Crystal; Case; Method; Remark; Result
pyridine adsorbed on bare Cu2O(111); coverage 0.81 per nm², intact; r2SCAN+rVV10; -; adsorption energy, defined as E(adsorbate/surface) − E(surface) − E(free adsorbate) -1.82 eV
Si(100)-(2×1), with one H on each dimer atom; "etch step F2(g) → F (on a further Si and a further Si) + F (on its neighbour Si), with the surface's Si-Si parted (the first reaction of F2 near the Ge-Si dimer bond of (*Si)2(*SiH)GeH; Ge in place of the reacting Si atom), 1.18 nm² cell"; r2SCAN+rVV10; -; ΔE_ZPE for the reaction, from isolated reactants to product 0.04 eV
dissociation of adsorbed SiH₂I₂ into adsorbed SiHI₂ and H on Mo(110); -; rev-vdW-DF2; "this method missed its lab check; it probably has a faster way to split; only an estimate, as no saddle converged; a reactant or product has no intact minimum"; saddle-point energy with respect to the gaseous reactant -0.86 eV
CNH_ads → CN_ads + H_ads on aluminum-terminated Al₃Ti(110); -; harmonic transition-state theory on RPBE//rev-vdW-DF2; -; "log10 of the forward rate constant in s⁻¹ at 200 °C 2.4; log10 of the forward rate constant in s⁻¹ at 300 °C 4.4; log10 of the forward rate constant in s⁻¹ at 400 °C 5.8; log10 of the site-normalized backward rate constant in s⁻¹ at unit coverages, 300 °C 4.2"